Calculated properties

r²SCAN+rVV10 gives 1T-Gd2CCl2 an exfoliation energy of 13.9 meV/Å².

r²SCAN+D4 predicts that monoclinic NbTe2 (space group C2/m) has an exfoliation energy of 23.5 meV/Å².

r²SCAN+rVV10 gives gold(I) iodide (AuI) (space group P42/ncm) an exfoliation energy of 16.9 meV/Å².

r²SCAN+rVV10 predicts that K2Li6Pd (space group R-3m) has an exfoliation energy of 20.2 meV/Å² and an exfoliation energy without the dispersion term of 16.7 meV/Å².

r²SCAN+rVV10 gives BiTe2 (space group C2/m) an exfoliation energy of 21.6 meV/Å² and an exfoliation energy without the dispersion term of 6.1 meV/Å².

r²SCAN+rVV10 predicts that zirconium pentatelluride (ZrTe5) (space group Cmcm) has an exfoliation energy of 16.5 meV/Å² and an exfoliation energy without the dispersion term of 3.6 meV/Å².

vdW-DF-cx predicts that LaHBr (space group R-3m) has an exfoliation energy of 14.3 meV/Å².

optB86b-vdW gives BiAc2I2 (space group R-3m) an exfoliation energy of 14.5 meV/Å².